Computed values

formula, space group, case, functional, remark, result, measured
SrInFeF6, P3m1, -, GGA-PBEsol, -, magnetization M 0.56 μB/atom, -
InPtRhSc, "F-43m, cubic", -, HSE, without LO-TO splitting, maximum zone-center phonon frequency (no LO-TO splitting) 232 cm-1, -
CdZn3S2Te2, Pm, -, PET-MAD-S 1.6 (machine-learned potential), -, volume 25.3 Å^3/atom, -
ordered Sn0.2Ge0.8S0.4Te0.6, "Cm, monoclinic", -, r²SCAN, -, softest optical mode frequency at q = 0 (negative if unstable) 33.71 cm-1, -
Y2ScInN4, Cmmm, -2% uniaxial strain along [010], rVV10, -, E_strain 3.956 meV/atom; tension-positive uniaxial stress -4.560 GPa, -
TlGaSSe, R3m, -, HISS, -, calculated band gap 1.09 eV, -
Ca2ZnNi2, Immm, -, HSEsol, -, volume 18.6 Å^3/atom, -
Cs4H4SSe2Te, "Cm, monoclinic", -, SevenNet-0+D3(BJ) (machine-learned potential), -, Debye characteristic temperature from elastic data 116.5 K, -
Nb2O8Pb3, "R-3m, rhombohedral", in the unit cell of Ba3Nb2O8, MACE-MPA-0 (machine-learned potential), without LO-TO splitting, maximum zone-center phonon frequency (no LO-TO splitting) 856 cm-1, -
Ga2SbSe, R-3m, -, r²SCAN, -, volume 22.1 Å^3/atom, -
NiO3Zr, "R-3, rhombohedral", "+1.5% equibiaxial strain in (10-10), other strain components zero", HSE, "doubtful: the k-points may have missed a band edge, or a crossing of bands", calculated band gap 4.77 eV, -
Ta4AlGe, I422, -, rev-vdW-DF2, -, DOS near EF (about ±0.2 eV) 0.617 states/eV per atom, -
Cu2GeHgSe2Te2, "Fmm2, orthorhombic", -0.8% equibiaxial strain in (010), r²SCAN, -, unit cell dimension a 8.410 Å; b-axis lattice constant 8.567 Å; lattice parameter c 11.40 Å; density ρ 6.579 g/cm3; average distance from each atom to its closest neighbor 2.496 Å; minimum first-shell distance around Te 2.544 Å, -
Ca3Cd2Al, P4/mmm, -, r²SCAN, -, density ρ 3.809 g/cm3; average distance from each atom to its closest neighbor 3.265 Å; unit cell dimension a 3.761 Å; lattice parameter c 11.47 Å; mean bond length between the Cd site and its 14 nearest neighbours 3.503 Å, -
Z-phase CrNTa, -, -, r²SCAN, -, softest optical mode frequency at q = 0 (negative if unstable) 111.2 cm-1, -
ordered Al0.5In0.5P0.25As0.25Sb0.5, "Fmm2, orthorhombic", -, HSE, -, ΔHf -0.33 eV per atom, -
F6PbTi, "Fm-3m, cubic", -1.5% strain applied along the [001] axis, MACE-MPA-0+D3(BJ) (machine-learned potential), -, volume 20.6 Å^3/atom, -
CdInGa4, I-4m2, -, HSE, -, calculated band gap 0.00 eV, -
Ag5Au, "P-62m, hexagonal", -, AM05, -, volume 16.7 Å^3/atom, -
CuSr2, "I4/mcm, tetragonal", in the unit cell of Sr2Au, HISS, -, calculated band gap 0.00 eV, -
Ni6TaV, "Cmmm, orthorhombic", "+3% [100] uniaxial strain, lateral dimensions fixed", GGA-PBEsol, -, calculated band gap 0.00 eV, -
1T-PtS2, P-3m1, -, PBEsol0, -, calculated band gap 1.92 eV, band gap = 0.95 eV (layer-type structure)
AlBeInSe4, "I-4, tetragonal", -, r2SCAN+rVV10, -, ΔHf -0.87 eV per atom, -
CsK2Bi, Immm, -, HSE, -, calculated band gap 0.86 eV, -
Au2Mo3Ta, "Amm2, orthorhombic", -, GGA-PBEsol, -, ΔHf 0.07 eV per atom, -
ordered In0.5Ga0.5BAs2, "Amm2, orthorhombic", -, r²SCAN, -, calculated direct band gap 0.299 eV, -
AlCdN3Si, "P21, monoclinic", -3% equibiaxial strain in (100), r²SCAN, -, calculated direct band gap 3.399 eV, -
AlBaMg, "I4/mmm, tetragonal", +1% strain applied along the [110] axis, GGA-PBEsol, -, DOS near EF (about ±0.2 eV) 0.701 states/eV per atom; E_strain 0.441 meV/atom; tension-positive uniaxial stress 0.432 GPa, -
Fe2NiPt3, "C2/m, monoclinic", -, EAM (force field), without LO-TO splitting, maximum zone-center phonon frequency (no LO-TO splitting) 238 cm-1, -
Al5AsSb4, R3m, +2% uniaxial strain along [1-100], PET-OMat-S (machine-learned potential), -, E_strain 2.742 meV/atom; tension-positive uniaxial stress 1.520 GPa, -
PtAl5, P-3m1, -, EAM (force field), doubtful: it relaxed to a cell whose proportions differ from the given one's by over 8%, volume 15.9 Å^3/atom, -
GeSi5, "P3m1, trigonal", -1.5% equibiaxial strain in (0001), LDA (VWN), -, calculated direct band gap 1.551 eV, -